| crystal | case | theory | remark | result |
|---|---|---|---|---|
| gas-phase reaction GaMe2(NEt2) → GaMe(NEt2) + Me | - | ωB97M(2)//PBE0-D3(BJ) | not checked against measurements | bond dissociation enthalpy at 298 K 326.6 kJ mol⁻¹ |
| gas-phase reaction TiH → Ti + H | - | r²SCAN-D4//PBE0-D3(BJ) | not checked against measurements; a ground state's spin is unsure | bond dissociation enthalpy at 298 K 283.9 kJ mol⁻¹ |
| gas-phase reaction Hf(NH2)2(NMe2)2 → Hf(NH2)2(NMe2) + NMe2 | - | r²SCAN-D4//PBE0-D3(BJ) | not checked against measurements | bond dissociation enthalpy at 298 K 359.6 kJ mol⁻¹ |
| gas-phase reaction VCl3(SH) → VCl3 + SH | - | r²SCAN-D4//PBE0-D3(BJ) | not checked against measurements | bond dissociation enthalpy at 298 K 257.0 kJ mol⁻¹ |
| gas-phase reaction AlMe2(OtBu) → AlMe2 + OtBu | - | ωB97M(2)//PBE0-D3(BJ) | not checked against measurements | bond dissociation enthalpy at 298 K 498.2 kJ mol⁻¹ |
| gas-phase reaction AlMe2(dmp) → AlMe2 + dmp | dmp: 3-dimethylaminopropyl | ωB97M(2)//PBE0-D3(BJ) | not checked against measurements | bond dissociation enthalpy at 298 K 439.6 kJ mol⁻¹ |
| gas-phase reaction InMe3 → InMe2 + Me | - | r²SCAN-D4//PBE0-D3(BJ) | not checked against measurements | bond dissociation enthalpy at 298 K 239.1 kJ mol⁻¹ |
| gas-phase reaction HfCp(OiPr)3 → HfCp(OiPr)2 + OiPr | - | ωB97M-V//PBE0-D3(BJ) | not checked against measurements | bond dissociation enthalpy at 298 K 475.4 kJ mol⁻¹; Gibbs free energy of reaction at 298 K and 1 bar 415 kJ mol⁻¹; Gibbs free energy of reaction at 500 K and 1 bar 372 kJ mol⁻¹; Gibbs free energy of reaction at 700 K and 1 bar 329 kJ mol⁻¹ |
| gas-phase reaction GaH2Et → GaH2 + Et | - | ωB97M(2)//PBE0-D3(BJ) | not checked against measurements | bond dissociation enthalpy at 298 K 301.4 kJ mol⁻¹ |
| the gas-phase reaction CoCp(CO)(NCMe) → CoCp(CO) + MeCN | NCMe: acetonitrile | r²SCAN-D4//PBE0-D3(BJ) | this method missed its lab check; a ground state's spin is unsure | bond dissociation enthalpy at 298 K 87.9 kJ mol⁻¹ |
| gas-phase reaction ZnMe2(SMe2) → ZnMe2 + Me2S | - | ωB97M(2)//PBE0-D3(BJ) | not checked against measurements | bond dissociation enthalpy at 298 K 22.4 kJ mol⁻¹ |
| the gas-phase reaction ZnMe(OEt) → ZnMe + OEt | - | ωB97M(2)//PBE0-D3(BJ) | not checked against measurements | bond dissociation enthalpy at 298 K 371.4 kJ mol⁻¹ |
| gas-phase reaction AlMe2(NCO) → AlMe2 + NCO | - | r²SCAN-D4//PBE0-D3(BJ) | not checked against measurements | bond dissociation enthalpy at 298 K 511.6 kJ mol⁻¹ |
| gas-phase reaction Cd(NH2)2 → Cd(NH2) + NH2 | - | PBE0-D3(BJ) | not checked against measurements | bond dissociation enthalpy at 298 K 276.7 kJ mol⁻¹; molar reaction entropy Δ_rS_m at 298 K and 1 bar 153 J/(mol K) |
| gas-phase reaction SiH3Et → SiH3 + Et | - | ωB97M-V//PBE0-D3(BJ) | - | bond dissociation enthalpy at 298 K 357.7 kJ mol⁻¹; Gibbs free energy of reaction at 298 K and 1 bar 306 kJ mol⁻¹; Gibbs free energy of reaction at 500 K and 1 bar 270 kJ mol⁻¹; Gibbs free energy of reaction at 700 K and 1 bar 235 kJ mol⁻¹ |
| gas-phase reaction Hf(OH)2 → Hf(OH) + OH | - | r²SCAN-D4//PBE0-D3(BJ) | not checked against measurements; spin-orbit coupling is treated only roughly | bond dissociation enthalpy at 298 K 548.5 kJ mol⁻¹ |